formula, symmetry, method, elastic shear modulus [GPa], E-modulus [GPa]
Mg5Sn2Se3I8, P-3m1, r2SCAN+rVV10, 13, 32
CsNiCuP2, I-4m2, DFT-r2SCAN, 25, 63